DFT results

## amorphous SiO2 with 4.1 OH per nm², bis(ethylbenzene)molybdenum adsorbed on a full inhibitor layer of acetic acid (bound by AcOH + OH* → C2H3O2* + H2O; 3.4 per nm²), less one molecule per cell,, 1.45 nm² cell
transition-state theory on r2SCAN+rVV10 results
remark: not checked against measurements; a structure isn't fully relaxed; one patch of a glass that a learned potential made; the slab has a lower form; with estimated vibrations
log10 of the rate constant of molecular desorption in s⁻¹ (150 °C): 11.7